rhombohedral CdGe₂ (R-3m)
functional: r2SCAN-L
N(E) within ~0.2 eV of EF: 0.317 states/eV per atom
average Fermi velocity: 9.867 10⁵ m/s

monoclinic ordered TaSi₀.₅Ge₁.₅ (C2)
functional: DFT (PBEsol)
N(E) within ~0.2 eV of EF: 0.378 states/eV per atom

TiIr (P4/mmm), +5.4% shear strain between [001] and [100]
functional: DFT (PBEsol)
N(E) within ~0.2 eV of EF: 0.946 states/eV per atom
average Fermi velocity: 4.431 10⁵ m/s
ΔE vs. the undeformed cell: 10.42 meV atom⁻¹
shear stress σs: 4.359 GPa

tetragonal FeHfMnSn₂ (I-4m2)
functional: hybrid DFT (HSE06)
N(E) within ~0.2 eV of EF: 0.301 states/eV per atom
spin polarization near EF: -5.18 %
max. atomic spin moment ms: 4.041 Bohr magnetons